Calculated properties

Ti4GaC3 (space group No. 194) by r2SCAN meta-GGA → photon-energy span of the hyperbolic band 0.00 eV, C* 5, L* colour parameter 76.6, CIE a* 2, b* 5, lowest principal plasma energy 1.63 eV